Simulation summary

| Compound | Space group | Case | Method | Remark | Result |
|---|---|---|---|---|---|
| α-quartz SiO2(0001) with 9.7 geminal silanols per nm² | - | Ti atom (bonded to 4 F, and to 2 O of the surface) of intact adsorbed TiF4, coverage 0.70 per nm² | r²SCAN ΔSCF on r²SCAN+rVV10 geometries | not checked against measurements; less sure for a transition metal in a compound | Ti 2p3/2 initial-state shift vs. Ti bound to 4 F in TiF4(g) -0.71 eV |
| one H2 molecule on free-standing monolayer 1H-MoS2 with a vacancy of one Mo and all its six S neighbours | - | dissociatively chemisorbed | r²SCAN+rVV10 | one such state, which may not be the lowest | magnetic moment from the integrated net spin density 4 μ_B |
| single F adatom on the Re(0001) surface | - | - | r²SCAN+rVV10 | - | nearest-neighbor Re distance at the saddle point of the minimum-barrier hop 2.27 Å; h_TS of the easiest hop (zero at the clean surface's outermost atom) 1.69 Å; q_Bader at the saddle point of the easiest hop -0.70 e; abs(m_s) of the adatom from Hirshfeld partitioning, saddle point of the lowest-barrier hop 0.00 μ_B |
| AlN(0001), with OH on three in four of the top Al atoms and H2O on the rest | - | Cl atom (bonded to Si; accepting 2 H bonds from O; one of 2 alike) of intact adsorbed SiH2Cl2, coverage 1.00 per nm² | r²SCAN ΔSCF on r²SCAN+rVV10 geometries | not checked against measurements; the slab has an unscreened polarization field; the surface is metastable, as it has a lower form; at best metastable, as a reacted form is lower; a bond of the surface opens | Cl 2p3/2 binding energy shift relative to Cl bonded to Si in gas-phase SiH2Cl2 -3.27 eV; initial-state contribution to the chlorine 2p3/2 chemical shift from chlorine bonded to silicon in SiH2Cl2 vapour -1.77 eV; Cl 2p3/2 core-level shift minus its initial-state part, relative to Cl bonded to Si in gas-phase SiH2Cl2 -1.50 eV |
| ZnInGaO4 | R3m | substitutional aluminum impurity at the zinc site, modeled as ordered, q = +1 defects at 1E20/cm³, 300 K, single-mode relaxation-time approximation, no phonon scattering by electrons or holes | PBEsol (partly with r²SCAN force constants) + T-matrix and Boltzmann transport | the same calculation in r2SCAN missed its lab check on dopants that give free carriers; the defect's scattering is probably a little low; the real, disordered material conducts heat much less well | phonon MFP Λ at κ_cum/κ_L = 50% 200 nm |
| baddeleyite-type HfO2 | - | magnesium–vacancy defect pair (Mg_Hf–V_O), O site surrounded by 4 Hf atoms averaging 2.20 Å away, m_tot(q = -1) = 1 μB, m_tot(q = -2) = 0 μB, q = -1 not in its ground-state configuration | DD-r²SCAN | the host also self-traps holes; such values missed their lab check | vertical emission energy for recombination of a valence band hole with the defect in charge state -2 3.80 eV; vertical photoionization energy for hole emission from charge state -1 5.85 eV |
| cleavage of the Si–O bond in the cluster model Si(NH2)(OH)2–OSiH3 of silicon oxynitride by HF with HCl in water | - | reactants plus 3 explicit H2O, preformed etchant complex conc. 1 M, associative mechanism, alt. to lowest path found | PBE0-D3(BJ)/SMD//B3LYP-D4 | this method missed its lab check; rough, as a constrained structure stands in for a saddle | Gibbs free energy barrier at 25 °C (largest rise from the reactants or any preceding minimum) 41.6 kJ/mol |
| Gd,Si-codoped m-Hf0.5Zr0.5O2 (P21/c), 12.5% Gd and 6.25% Si per cation site, compensating V_O on 3.12% of O sites | - | unstressed, disorder represented by a single Hf13Zr13Gd4Si2O62 quasirandom cell | HSE06 | not checked against measurements | shortest axis of the pseudocubic unit cell 5.206 Å; intermediate pseudocubic lattice parameter 5.246 Å; long-axis lattice parameter of the pseudocubic cell 5.332 Å |